First-principles data

Formula  Space group  Functional  Remark  Energy of mixing from BaMgAu and BaMgCu in the P-62m structure [meV/atom]
Ba₃Mg₃CuAu₂  P-62m  mBEEF  doubtful: it includes the strain energy of another functional's geometry  6.466